amorphous InGaZnO4 (cooled at 3 K/ps), Ga atom (bonded to 5 O at 1.88 to 2.16 Å), defect-free, quenched sample 4
functional: DFT-r2SCAN
remark: such values missed their lab check; a learned potential made the glass
quadrupole coupling C_Q of ⁷¹Ga: -11.1 MHz
field-gradient asymmetry η: 0.32